r2SCAN+SOC run on Ta2W4Mo in R-3m, neutral W vacancy (next to 3 Mo, 4 Ta and 7 W), 28-atom cell finished: electronic DOS in a window of about ±0.4 eV centered on the Fermi energy = 0.510 states/eV per atom
GGA-PBEsol run on ZrNiSi(11-20) slab in P6_3mc, No. 186, film thickness 4.0 Å finished: surface energy per unit area = 2.39 J m⁻²
r²SCAN run on Fe2PtPdSi2 in P4mm, Cr substituting for Fe, 1 in 8 finished: electronic DOS in a window of about ±0.4 eV centered on the Fermi energy = 0.503 states/eV per atom, spin polarisation in the vicinity of the Fermi level = -58.75 %, total spin magnetic moment of the cell = 17.55 μB, maximum local spin moment = 2.538 μB
GGA-PBEsol run on W6Ag, (110) thin film, t_film ≈ 8 Å, surface ∥ parent {521}_cubic finished: WF = 4.15 eV